{"compound": "hafnium zirconate", "space_group": "#7", "system": "O-site F adjacent to Hf-site Si (FO–SiHf), polar orthorhombic phase, Hf and Zr in alternate (001) planes, charge +1, at a 3-fold site of O, C1 symmetry", "method": "PBEsol at r2SCAN's lattice", "⟨d(Si–O)⟩ over 3 O neighbors of the defect Si [Å]": 1.641, "bond length r(F–Hf) in the defect centre [Å]": 2.072}
{"compound": "rhenium", "space_group": "#194", "system": "free-standing [0001] nanowire (d = 0.46 nm), 5 atoms per repeat, 300 K, current along the wire", "method": "RPBE on rescaled r2SCAN geometries", "remark": "not checked against measurements; the relaxation wasn't fully converged; very sensitive to the Fermi level", "ballistic conductance [G₀]": 0.692, "ballistic Landauer conductance per cross-sectional area G/A [×10¹⁵ S/m²]": 0.320, "ballistic conductance per area normalized to the bulk value": 0.215, "conductivity ratio σ/σ_bulk assuming equal, constant relaxation times": 0.0585, "relative contribution of the majority spin channel to the total ballistic conductance [%]": 7}